Crystal, Space group, Functional, Correction by AFQMC to the volume [%]
simmonsite AlLiNa₂F₆, -, AFQMC on the volume (against r2SCAN), 0.5
BeLiSb, #186, AFQMC on the volume (against r2SCAN), -1.9
sodium nitrite, #44, AFQMC on the volume (against r2SCAN+rVV10), 2.5
tin(IV) fluoride, #139, AFQMC on the volume (against r2SCAN+rVV10), 0.6
GaAl3O6, R3, AFQMC on the volume (against r2SCAN), 0.8
titanium oxyfluoride, #127, AFQMC on the volume (against r2SCAN+rVV10), 0.8